DFT results

GeSnI4, isolated sheet, +1.5% biaxial strain in its plane
functional: DFT (PBE)
energy difference ΔE with respect to the unstrained lattice: 1.764 meV per atom
average in-plane stress σ_2D (+ tensile, − compressive): 0.347 N/m

Sr2ZrSnO6 (C2/m), +0.75% biaxial strain in the (001) plane
functional: rigid-ion Morse (force field)
energy difference ΔE with respect to the unstrained lattice: 1.313 meV per atom
direction-averaged in-plane stress σ_ip (positive for tension): 2.028 GPa

CoAgZn2 (P4/mmm), -1% biaxial strain in the (001) plane
functional: PET-MAD-S 1.6 (machine-learned potential)
energy difference ΔE with respect to the unstrained lattice: 0.536 meV per atom
direction-averaged in-plane stress σ_ip (positive for tension): -0.670 GPa

Sb2S3, isolated sheet, -1% biaxial strain in its plane
functional: DFT (PBE)
energy difference ΔE with respect to the unstrained lattice: 1.291 meV per atom
average in-plane stress σ_2D (+ tensile, − compressive): -0.524 N/m